Computed values

According to DD-PBE0 on HSE06 geometries, the manganese-sulfur pair (Mn$_\text{Ga}$–S$_\text{N}$) in alpha-gallium nitride (charge +1, spin 2, about Cs symmetry, nucleus: Ga with 4 N at 1.93 to 1.96 Å, 2.95 Å from the atom with the most spin) (remark: the isotropic part lacks core polarization) has an isotropic ⁶⁹Ga hyperfine coupling a of 14.3 MHz and an axial ⁶⁹Ga hyperfine coupling b (A∥ = a + 2b) of 0.96 MHz.
According to rev-vdW-DF2, the CH$_{2}$CH* fragmentation step giving CH$_{2}$* + CH* on a RuAl(110) slab with an Al/Ru mixed termination has a C-C distance in the transition state (breaking bond) of 2.07 Å, a magnitude of the transition state's imaginary frequency (rigid slab) of 316 cm-1, a net Bader charge on the adsorbate in the transition state of -1.28 e and a zero-point correction to the forward barrier of -0.14 eV.
According to r2SCAN+rVV10//rev-vdW-DF2, H atom transfer from adsorbed COOH to the Al-terminated Ni$_{2}$Al$_{3}$(10-11) surface, leaving CO$_{2}$* (remark: the same calculation in rev-vdW-DF2 missed its lab check) has an activation barrier from the adsorbed reactant of 1.03 eV.
At the r2SCAN+rVV10//rev-vdW-DF2 level, the reaction Ni(dmap)2(g) + 2 SiH4(g) → NiSi2(s) + Hdmap(g) + CH3N(CH3)CH2C(CH3)O(g) + 4 H2(g) (Hdmap: 1-dimethylamino-2-propanol, dmap: 1-dimethylamino-2-propoxide) (remark: this method missed its lab check, putting depositions too far uphill) shows an electronic reaction energy of -1.07 eV, a reaction free energy with each gas at 1 bar (200 °C) of -3.37 eV, a reaction free energy with each gas at 1 bar (300 °C) of -3.80 eV and a reaction free energy with each gas at 1 bar (400 °C) of -4.25 eV.
At the HSE06 on r2SCAN geometries level, an O atom (bonded to 3 In; 3.72 Å from the defect) at interstitial H (charge -1; as H on metal; nearest metals Zn at 1.6 Å, Zn at 2.4 Å, In at 2.7 Å, In at 3.3 Å and In at 3.4 Å) in a-In-Zn-O (cation ratio In:Zn = 2:1) (remark: such values missed their lab check; a learned potential made the glass; usually not the lowest form at this charge) shows a quadrupole coupling C_Q of ¹⁷O of 4.27 MHz.
According to PBEsol, Si (space group P63/mmc) (hexagonal-diamond structure, in tension along [2-1-10], other stresses relaxed) has a true tensile stress (at 1% tensile strain) of 1.62 GPa, a true tensile stress (at 2.5% tensile strain) of 3.92 GPa, a true tensile stress (at 5% tensile strain) of 7.32 GPa, a true tensile stress (at 7.5% tensile strain) of 10.1 GPa, a true tensile stress (at 10% tensile strain) of 12.5 GPa and a true tensile stress (at 12.5% tensile strain) of 14.7 GPa.
According to DLPNO-CCSD(T)/CBS//B3LYP-D4 plus ωB97M-V/SMD solvation, the aqueous cleavage of the Si-N bond of SiF3-NHSiH3 (a cluster model of silicon nitride) by water (1 further explicit water, in pure water, associative path) (remark: this method missed its lab check; no saddle was found, so a constrained structure stands in for it) has a Gibbs energy of the third transition state relative to the separated reactants (Si-N breaks, 25 °C) of -3.0 kJ/mol.
According to r2SCAN-D4//ωB97X-D3(BJ), the gas-phase dissociative ionization e⁻ + Cu(nacnac)(OH2) → Cu(nacnac) + H2O⁺ + 2 e⁻ (nacnac: N,N'-dimethyl-2,4-pentanediiminato) (remark: not checked against measurements) has a thermochemical threshold energy at 0 K of 12.70 eV.
According to RPBE+D4, O diffusion along the metastable form of the coincidence interface of Mo(110) with two sheets of graphene (near-coincidence match of 16:22 surface cells, in-plane rotation 6.2°, misfit accommodated by straining graphene -0.1% and -2.6%) (remark: the same calculation in r2SCAN missed its lab check; an idealized interface; some host atoms leave their sites in the lowest form; its electronic state is unsure; its dispersion energy is unsure; the clean interface may be only metastable) has a migration barrier of the interstitial O (along [-111]) of 1.58 eV and a migration barrier of the interstitial O (along [1-12]) of 1.58 eV.
At the optB86b-vdW on r2SCAN geometries level, iridium diffusing by the vacancy mechanism in titanium disilicide (space group Fddd, no. 70) (initial configuration Ir on Si site plus V(Si), ground-state pair has Ir shifted to the Ti site, cell axes a < b < c, element-rich limits at the pure elements or where vacancies form spontaneously, secondary compounds excluded) (remark: the same calculation in r2SCAN missed its lab check; diffusion in real samples may be far faster) shows an activation energy of diffusion with equilibrium vacancies (Ti-rich) of 1.83 eV and an activation energy of diffusion with equilibrium vacancies (Si-rich) of 2.65 eV.
According to r2SCAN ΔSCF on r2SCAN+rVV10 geometries, a C atom (in a molecule with no bond to the surface; bonded to H, 2 C and Zr; one of 5 alike) of intact adsorbed ZrCp(NMe2)3 on α-cristobalite SiO2(101) with 4.9 single silanols per nm² (coverage 0.61 per nm²) (remark: not checked against measurements; at best metastable, as a reacted form is lower) has a core-level C 1s binding-energy shift (relative to C bonded to H, 2 C and Zr in gaseous ZrCp(NMe2)3) of 0.43 eV, an initial-state part of the C 1s shift (relative to C bonded to H, 2 C and Zr in gaseous ZrCp(NMe2)3) of 1.00 eV and a final-state (screening) part of the C 1s shift (relative to C bonded to H, 2 C and Zr in gaseous ZrCp(NMe2)3) of -0.57 eV.
According to DD-RSH-CAM, iron at an interstitial site (Fe$_\text{i}$) in Al$_{8}$As$_{7}$Sb (space group F-43m, no. 216) (chemically ordered alloy) (remark: a lower state may be missing; this method missed its lab check on levels) has a zero phonon line (electron capture at charge +2) of 1.00 eV, a relaxation energy (electron capture at charge +2) of 0.47 eV, an emission peak if radiative (electron capture at charge +2) of 0.53 eV and an emission width at 300 K (electron capture at charge +2) of 0.38 eV.
According to r²SCAN, a freestanding 0.62-nm-diameter nanowire oriented along the [100] direction of tantalum carbide (space group Fm-3m, no. 225) (12-atom Ta$_{6}$C$_{6}$ repeat unit, axial transport at 300 K) (remark: not checked against measurements) has a ballistic conductance of 3.87 G₀, a ballistic conductance per cross-sectional area of 1.00 ×10¹⁵ S/m², a ratio to the bulk's ballistic conductance per area of 1.07 and a ratio to the bulk's conductivity (at the same constant relaxation time) of 0.683.
At the r²SCAN level, an extra Br atom in amorphous Ti35Si22N43 (in one cell, at the highest saddle of the easiest endless path, with nearby atoms Ti 2.40, Ti 2.42, Ti 2.44, N 2.57, Ti 2.59, N 2.71, Ti 2.74 Å away, without zero-point energy) (remark: not checked against measurements; a site's energy may be too low, if the glass itself settled; a saddle's energy may be too low, if the glass itself settled; a most stable site has a host atom moved to another place, and a lower one may have been missed; for H in metallic glasses such barriers are mostly above the measured ones; a learned potential made the glass) shows an activation energy of diffusion of 4.88 eV.
According to PBEsol, random substitution of aluminum by silver in aluminum (space group Fm-3m, no. 225) (2.9 for every 100 atomic sites of the perfect crystal) has a typical distance from Ag to the nearest Ag of 4.42 Å, a typical distance from Ag to the nearest Al of 2.83 Å and a typical distance from Al to the nearest Al of 2.83 Å.
According to PBEsol on r2SCAN geometries, iron diffusing by the vacancy mechanism in ditungsten carbide (space group P-31m, no. 162) (W-substitutional, in a pair with V_W, rich limits at Δμ$_{i}$ = 0 or zero vacancy formation energy, whichever is reached first, without other compounds) (remark: the same calculation in r2SCAN missed its lab check; diffusion in real samples may be far faster) has an activation energy of diffusion with equilibrium vacancies (W-rich) of 4.36 eV and an activation energy of diffusion with equilibrium vacancies (C-rich) of 4.25 eV.
According to BEEF-vdW on rev-vdW-DF2 geometries, an ordered monolayer of the phosphonic acid C12H27O3P (R-PO(OH)2 → RPO3H* + ½ H2, R = dodecyl) on Cu(110) (clean surface) (surface density 3.72 molecules per nm², 1 in each cell) (remark: this kind of calculation missed its lab check; such changes were mostly too negative; a thicker slab binds a little more weakly) has a change in work function on coating of -0.55 eV.
According to PBEsol on HSE06 geometries, the strontium-tantalum pair (Sr$_\text{Hf}$–Ta$_\text{Hf}$) in monoclinic hafnium oxide (charge 0, spin 1/2, about C1 symmetry, nucleus: Hf with 7 O at 2.03 to 2.27 Å, 3.89 Å from the atom with the most spin) (remark: the isotropic part lacks core polarization) has an isotropic ¹⁷⁷Hf hyperfine coupling a of 3.20 MHz and an axial ¹⁷⁷Hf hyperfine coupling b (A∥ = a + 2b) of 3.50 MHz.
At the r²SCAN level, BAs (space group F-43m) (under a constant hydrostatic pressure of 8 GPa, in tension along [100], other stresses relaxed, stress and strain counted from the hydrostatic state) shows a stiffness of the softest long-wavelength acoustic wave (at 27.5% tensile strain) of 7.8 GPa.
At the rev-vdW-DF2 level, the reaction cyclo[CH(SiI2)CHCHCHCH]* → cyclo[CH(SiI)CHCHCHCH]* + I* on Si-terminated HfSi(210) (axes b < c < a) (remark: this method missed its lab check) shows an activation barrier from the adsorbed reactant of 0.02 eV.
At the ωB97X-D3(BJ) level, the gas-phase reactant complex of Nb(N(CH$_{3}$)$_{2}$)5 + HCOOH -> Nb(N(CH$_{3}$)$_{2}$)4(HCOO) + HN(CH$_{3}$)$_{2}$ (protolysis) (spin multiplicity 1) shows a Nb-N distance (bond that the reaction breaks) of 2.18 Å, a Nb-N Mayer bond order (bond that the reaction breaks) of 0.57, a H-O distance (bond that the reaction breaks) of 1.06 Å, a H-O Mayer bond order (bond that the reaction breaks) of 0.75, a Nb-O distance (bond that the reaction forms) of 3.62 Å and a Nb-O Mayer bond order (bond that the reaction forms) of 0.07.
At the PBEsol on r2SCAN geometries level, a palladium substitutional on zirconium (Pd$_\text{Zr}$) in zirconium diboride (space group P6/mmm, no. 191) (Δμ$_{i}$ ≤ 0 and vacancy E$_{f}$ ≥ 0 as the only bounds on the rich limits, no limits from other compounds) (remark: not checked against measurements; may not be converged with the cell's size) shows a solution energy (Zr-rich, Pd from bulk Pd) of 5.09 eV and a solution energy (B-rich, Pd from bulk Pd) of 1.84 eV.
According to PBEsol + non-self-consistent spin-orbit coupling on rescaled r2SCAN geometries, a free-standing 0.44 nm thick (10-10) film of Ta2N (space group P-3m1) (5 atomic layers, both faces Ta-terminated and cut 0.89 Å above the next Ta layer, 300 K, current along [0001]) (remark: not checked against measurements) has a ballistic conductance per width of 5.09 G₀/nm, a ballistic conductance per cross-sectional area of 0.893 ×10¹⁵ S/m², a ratio to the bulk's ballistic conductance per area of 1.04 and a ratio to the bulk's conductivity (at the same constant relaxation time) of 0.317.
At the HSE06 on r2SCAN geometries level, interstitial nitrogen at the basal 90° Shockley partial with an carbon core in silicon carbide (space group P6$_{3}$mc, no. 186) (4H polytype, Burgers vector 1/3⟨1-100⟩, line along ⟨11-20⟩, glide plane (0001), core structure: glide set, with the single-period reconstruction, one defect per 12.3 Å of line) (remark: not checked against measurements) shows a most stable charge state (at the core, Fermi level at mid-gap) of 1 e, a most stable charge state (in the bulk, Fermi level at mid-gap) of 0.00 e, a transition level above the bulk valence band (+1/0, at the core) of 1.96 eV, a transition level above the bulk valence band (0/-1, at the core) of 2.57 eV, a transition level above the bulk valence band (+3/+1, in the bulk) of 0.67 eV and a transition level above the bulk valence band (+1/0, in the bulk) of 0.96 eV.
At the HSE06 level, Tc on the Ga site in GaP (charge -1, spin 1/2, about C3v symmetry, nucleus: Tc with 4 P at 2.29 to 2.33 Å, part of the defect and with the most spin) (remark: not checked against measurements) shows a quadrupole coupling eQVzz/h of ⁹⁹Tc of 43.6 MHz and a field-gradient asymmetry η of 0.00.
At the r2SCAN on r2SCAN+rVV10 geometries level, 2H-MoS$_{2}$ (space group P63/mmc) with Cl replacing 1% of the S atoms (3.7×10²⁰ cm⁻³) (bulk van der Waals crystal, ordered neutral dopants, lattice fixed at undoped-host r2SCAN+rVV10 values, m (Cs) site, without spin-orbit coupling) (remark: not checked against measurements; another form is close in energy, and other methods may prefer it; other states lie between the host-like edges) shows a calculated change in the band gap on doping (between the host-like band edges) of -0.008 eV.
According to harmonic transition-state theory on optB88-vdW//rev-vdW-DF2, the reaction Ni(Me-amd)2* → Ni(CH3NC(CH3)NCH2)(Me-amd)* + H* on Al/Ni-terminated NiAl(110) precovered with 5.5 C2H5 per nm² (1.64 nm² cell, Me-amd: N,N'-dimethylacetamidinate) (remark: the same calculation in rev-vdW-DF2 missed its lab check on clean surfaces' barriers; the layer rearranges into a lower form than its reference; the barrier may be far too high, as the path may not begin at the reactant's lowest pose; counts from the reactant's rearranged layer; the top may be too high, as its layer is in a higher form than the reactant's; the search may have missed a lower arrangement of the layer; getting through the layer probably has a higher barrier; may be too fast, as any rise to the separated fragments isn't counted) has a log10 of the forward rate constant in s⁻¹ (200 °C) of -11.7, a log10 of the forward rate constant in s⁻¹ (300 °C) of -8.3 and a log10 of the forward rate constant in s⁻¹ (400 °C) of -5.8.
At the HSE06 level, C on Si's site near the interface of nitrided SiO2 on the polar faces of 4H-SiC (1.1 Å into the 4H-SiC from interface 2, the C face, (000-1), of 4H-SiC against nitrided SiO2, at a site bonded to 2 C + 2 N) (remark: one site in one model; one charge is only metastable; this method missed its lab check) shows a transition level above valence band of 4H-SiC (-2/-3) of 4.13 eV, a transition level below conduction band of 4H-SiC (-2/-3) of -1.00 eV, a transition level above valence band of amorphous SiO2 (-2/-3) of 6.41 eV and a transition level below conduction band of amorphous SiO2 (-2/-3) of 1.06 eV.
According to HSE06, the arsenic-silicon pair (As$_\text{Ge}$–Si$_\text{Ge}$) in tetragonal germanium dioxide (charge 0, spin 1/2, about C2v symmetry, nucleus: O with 2 Ge at 1.86 to 1.88 Å and 1 As at 1.95 Å, 1.95 Å from the atom with the most spin, mean of 2 alike) (remark: this charge is never the stable one) has a net p spin on the atom (in its PAW sphere) of 0.054 electrons.
According to HSE06 ΔSCF on r2SCAN+rVV10 geometries, a Ru atom (bonded to 4 O) of intact adsorbed RuO4 on clean (110)-oriented InP surface (surface concentration Γ = 0.68 nm⁻²) (remark: its lab check passed, but had no case like this; partly dissociated, with a bond stretched by over 18%; its calibration, in a metal, may not carry over; at best metastable, as a reacted form is lower; less sure, as electrons probably drifted into a level that the hole pulls down; less sure for a transition metal in a compound) has a core-level Ru 3d5/2 binding energy (from the vacuum level of the adsorbate-free surface, calibrated to one measured line) of 287.41 eV.
At the r2SCAN on HSE06 geometries level, the tantalum-vacancy pair (Ta$_\text{Zr}$–V$_\text{O}$) in monoclinic zirconia (charge 0, spin 1/2, on the O site with 4 Zr at a mean 2.21 Å, about C1 symmetry, nucleus: O with 4 Zr at 2.11 to 2.34 Å, 3.89 Å from the atom with the most spin) (remark: in a test radical the isotropic part was over 25% off the all-electron value) shows an isotropic ¹⁷O hyperfine coupling a of -4.11 MHz and an axial ¹⁷O hyperfine coupling b (A∥ = a + 2b) of -2.28 MHz.
At the HSE06+D3(BJ)//r2SCAN+rVV10 level, the Nb_6 cluster supported on bare rutile TiO$_{2}$(110) (non-reacted adsorption configuration) (remark: the same calculation in r2SCAN+rVV10 missed its lab check; rests on an intact structure that is metastable against reacting with the surface; the program warned about an electronic state; depends on the slab's thickness) shows an energy of the heaped or upright form less the flat-lying form of -0.24 eV.